Q: What does r²SCAN give for the (301) surface of Sc2AlSi2 in P4/mbm?
A: The surface energy is 1.45 J/m².

Task: estimate the r²SCAN result for La5Ag2 in C2/c (no spin).
Answer: volume 33.1 Å³ per atom

Q: What does Boltzmann equation in r²SCAN+rVV10 give for Br4InK in Pnna?
A: The mean width of the phonons, as a share of their frequency, at 300 K by the Boltzmann equation in r2SCAN is 9.29 %.

Q: What does r²SCAN give for LiSmTe2 in R-3m?
A: The electronic permittivity by r2SCAN is 7.62.

Task: estimate the r²SCAN's bands fitted to HSE06's (with spin-orbit coupling) result for HgRb2Se4Sn in I-42m.
Answer: band gap of the bands used, in HSE06 with spin-orbit coupling 2.31 eV

Task: estimate the HSE result for CuMg2O8V2 in P21/c.
Answer: theoretical least direct gap 3.78 eV

Task: estimate the r²SCAN0 result for Al9BO19Si2 in Cm.
Answer: theoretical band gap 8.08 eV

Q: What does BSE on r²SCAN give for Ho3NOSe2 in C2/m?
A: The linear dichroism of the O K edge is 1.41 Mb and the depth of the O K edge's first peak under the conduction band by the Bethe-Salpeter equation is 0.3 eV.

Q: What does r²SCAN give for LaMgO6SrTa in P21?
A: The density is 6.90 g/cm³, the energy above competing phases is -16 meV/atom and the cohesive energy is 6.65 eV/atom.

Q: What does HSE give for Mg2GeO4 in Pnma (temperature: 300)?
A: The lattice thermal conductivity along c at 300 K by the Boltzmann equation in HSE06 is 8.54 W/(m K).

Task: estimate the r²SCAN+U result for inverse trirutile Cr2WO6 in P42/mnm.
Answer: shear modulus 115 GPa and Young's modulus 296 GPa

Q: What does r²SCAN+rVV10 give for C4N6 in Cmce?
A: The theoretical band gap is 1.61 eV.

Task: estimate the r²SCAN+D4 result for Bi2Te in P-3m1.
Answer: density 8.53 g/cm³, energy above competing phases 6 meV/atom and states at Fermi level 0.04 per eV per atom

Q: What does r²SCAN give for a Cd11In(001) slab in I41/amd?
A: The work function is 4.10 eV.

Task: estimate the r²SCAN result for the (112) surface of Ti3VMo in P21/m.
Answer: surface energy 2.16 J/m²

Task: estimate the r²SCAN, quasi-harmonic to first order result for Al2La2Sn3 in C2/m.
Answer: mean linear thermal expansion at 300 K by r2SCAN 12.62 10⁻⁶/K, mean linear thermal expansion from 300 to 1000 K by r2SCAN 13.2 10⁻⁶/K, mean Grüneisen parameter at 300 K by r2SCAN 1.38 and thermal pressure coefficient at 300 K by r2SCAN 1.97 MPa/K